formula  space group  case  theory  remark  result
zinc blende ZnS  -  point defect V_Zn, spin magnetic moments of 0 and 1 μB in charge states 0 and -1, respectively  DD-r2SCAN  one charge is never the lowest (negative U)  generalized coordinate change ΔQ, charge states 0/-1 10.26 amu^½ Å; max. atomic displacement, 0/-1 0.97 Å
O atom in an interstitial position near the boundary between orthorhombic Hf0.5Zr0.5O2(100) and amorphous Al2O3  -  2.4 Å inside a-Al2O3 from interface 1, Al coordination number 4 (q = 0) and 3 (q = -2)  HSE06  one site in one model; not converged with the cell's size; this method missed its lab check; includes rebonding  offset ΔQ of the potential energy minima in the configuration coordinate diagram, 0/-2 9.0 amu^½ Å
monoclinic zirconium(IV) oxide  P21/c, #14  point defect F_O, 3-coordinate O site, mean O–Zr bond length 2.09 Å, spin-only moments 0 μB (charge +1) and 1 μB (charge 0)  HISS  -  generalized coordinate change ΔQ, charge states +1/0 1.64 amu^½ Å; max. atomic displacement, +1/0 0.19 Å
argutite (germanium(IV) oxide)  -  point defect Co_Ge, M_tot = 0 μ_B at q = -1, M_tot = 1 μ_B at q = -2, metastable state at q = -2  DD-r2SCAN  a lower electronic state was found  generalized coordinate change ΔQ, charge states -1/-2 1.31 amu^½ Å; max. atomic displacement, -1/-2 0.12 Å
beta-trisilicon tetranitride  -  Al_Si–Si_N center, N site with Si coordination number 3 and average bond distance 1.73 Å, supercell moment 0 μB for charge 0, 1 μB for charge -1, metastable atomic arrangement for charge -1  r2SCAN  one charge is never the lowest (negative U); the pair isn't bound at some charges  generalized coordinate change ΔQ, charge states 0/-1 3.59 amu^½ Å; max. atomic displacement, 0/-1 0.58 Å
zinc-blende ZnSe  F-43m  P on Se's site, net spin 1 μB at charge 0 and 0 μB at charge -1  HISS  -  generalized coordinate change ΔQ, charge states 0/-1 3.01 amu^½ Å; max. atomic displacement, 0/-1 0.25 Å
Si (elemental silicon)  -  S_Si–S_Si center, spin magnetic moments of 1 and 0 μB in charge states +1 and 0, respectively  DD-r2SCAN  depends on the cell's size  generalized coordinate change ΔQ, charge states +1/0 0.43 amu^½ Å; max. atomic displacement, +1/0 0.02 Å
AlN (aluminium nitride)  -  Ca_Al–V_Al center, M_tot = 1 μ_B at q = -1, M_tot = 2 μ_B at q = -2, metastable state at q = -2  DD-r2SCAN  the pair isn't bound at some charges  generalized coordinate change ΔQ, charge states -1/-2 2.15 amu^½ Å; max. atomic displacement, -1/-2 0.24 Å
4H-carborundum  -  P_C–H_i center, C site with quasi-cubic stacking, spin magnetic moments of 0 μB in the +2 charge state and 1 μB in the +1 charge state, with the +1 state in a metastable atomic configuration  HISS  one charge is never the lowest (negative U); it has rearranged away from the named sites; the pair isn't bound at some charges  generalized coordinate change ΔQ, charge states +2/+1 1.30 amu^½ Å; max. atomic displacement, +2/+1 0.39 Å
monoclinic hafnium(IV) oxide  -  Ba_Hf–V_O center, 3-coordinate O site, mean O–Hf bond length 2.08 Å, spin-only moments 1 μB (charge -1) and 0 μB (charge -2)  r2SCAN  -  generalized coordinate change ΔQ, charge states -1/-2 2.78 amu^½ Å; max. atomic displacement, -1/-2 0.16 Å
interstitial oxygen near the HfSiO4/Si(001) heterointerface  -  0.8 Å into the Si from interface 2, the lower (001) face of Si against HfSiO4, bonded to 2 Si at charge 0, bonded to 1 Hf + 1 Si at charge -2  HSE06  one site in one model; one charge is only metastable; includes a wider rearrangement of the stack; the defect moves or rebonds away from this site; its depth differs with its charge; this method missed its lab check; includes rebonding  offset ΔQ of the potential energy minima in the configuration coordinate diagram, -1/-2 13.3 amu^½ Å
alpha-Al2O3  R-3c  As on Al's site, net spin 1 μB at charge -3 and 0 μB at charge -4, in a metastable form at charge -4  HSE06  one charge is never the lowest (negative U); an unsure charge correction  generalized coordinate change ΔQ, charge states -3/-4 3.04 amu^½ Å; max. atomic displacement, -3/-4 0.23 Å
zinc-blende SiGe  F-43m  Cu on Si's site, an ordered alloy, net spin 1 μB at charge 0 and 0 μB at charge -1  r2SCAN  the spin is unsure  generalized coordinate change ΔQ, charge states 0/-1 4.21 amu^½ Å; max. atomic displacement, 0/-1 0.18 Å
ordered Hf0.5Zr0.5O2  Pc, #7  point defect Rh_Hf, M_tot = 1 μ_B at q = -2, M_tot = 0 μ_B at q = -3, metastable state at q = -3  HISS  -  generalized coordinate change ΔQ, charge states -2/-3 4.09 amu^½ Å; max. atomic displacement, -2/-3 0.63 Å
zircon-type hafnium(IV) silicate  -  point defect F_O, spin magnetic moments of 1 and 0 μB in charge states 0 and -1, respectively  HSE06  one charge is never the lowest (negative U)  generalized coordinate change ΔQ, charge states 0/-1 2.48 amu^½ Å; max. atomic displacement, 0/-1 0.18 Å
interstitial hydrogen near the Al2O3/Ge(001) heterointerface  -  0.3 Å into the Ge from interface 2, the lower (001) face of Ge against Al2O3, bonded to 1 O at charge +1, bonded to 1 O at charge -1  HSE06  one site in one model; one charge is only metastable; its rebonding leaves an atom further out short of a bond; this method missed its lab check; includes rebonding  offset ΔQ of the potential energy minima in the configuration coordinate diagram, +1/0 7.9 amu^½ Å
wurtzite beryllium monoxide  -  point defect Li_Be, spin magnetic moments of 2 and 1 μB in charge states +1 and 0, respectively  DD-r2SCAN  -  generalized coordinate change ΔQ, charge states +1/0 1.10 amu^½ Å; max. atomic displacement, +1/0 0.18 Å
MgO (magnesium monoxide)  -  point defect Ti_Mg, spin magnetic moments of 1 and 2 μB in charge states +1 and 0, respectively  DD-r2SCAN  -  generalized coordinate change ΔQ, charge states +1/0 1.17 amu^½ Å; max. atomic displacement, +1/0 0.13 Å
β-gallium sesquioxide  C2/m, #12  V_Ga–H_i center, Ga site with O coordination number 4 and average bond distance 1.84 Å, supercell moment 1 μB for charge +1, 2 μB for charge 0, metastable atomic arrangement for charge +1  DD-r2SCAN  may be a broken-symmetry spin state; one charge is never the lowest (negative U); the spin is unsure  generalized coordinate change ΔQ, charge states +1/0 2.52 amu^½ Å; max. atomic displacement, +1/0 0.19 Å
low quartz (silicon(IV) oxide)  -  C_Si–H_i center, M_tot = 1 μ_B at q = 0, M_tot = 0 μ_B at q = -1, metastable state at q = 0  r2SCAN  one charge is never the lowest (negative U)  generalized coordinate change ΔQ, charge states 0/-1 2.46 amu^½ Å; max. atomic displacement, 0/-1 0.49 Å
C  Fd-3m  Be on C's site next to O on C's site, net spin 0 μB at charge 0 and 1 μB at charge -1  HISS  -  generalized coordinate change ΔQ, charge states 0/-1 1.59 amu^½ Å; max. atomic displacement, 0/-1 0.29 Å
Al vacancy in the interfacial region of pseudomorphic Al0.5Ga0.5N on GaN(0001)  -  Al0.5Ga0.5N side, 4.1 Å from interface 1, adjacent GaN (0001) with Ga polarity, 4 N bonded site  HSE06  one site in one model; the defect moves or rebonds away from this site; not converged with the cell's size; this method missed its lab check; includes rebonding  offset ΔQ of the potential energy minima in the configuration coordinate diagram, +3/0 11.5 amu^½ Å
Hf-site Ga near the a-HfO2/a-InGa3Zn2O8 interface  -  layer: amorphous HfO2, distance from interface 2: 0.8 Å, bonded atoms: 6 O  HSE06  one site in one model; involves a charge at which the stack's own anions bond to each other; this method missed its lab check; includes rebonding  offset ΔQ of the potential energy minima in the configuration coordinate diagram, +1/-1 12.0 amu^½ Å
V_As defect in the vicinity of the interface between Al2O3 and the In-terminated (001) surface of InAs  -  5.1 Å deep in InAs, measured from interface 1 (upper cation-terminated (001) face of InAs against Al2O3), 4 In neighbours  HSE06  one site in one model; one charge is only metastable; the defect moves or rebonds away from this site; this method missed its lab check; includes rebonding  offset ΔQ of the potential energy minima in the configuration coordinate diagram, -1/-3 22.4 amu^½ Å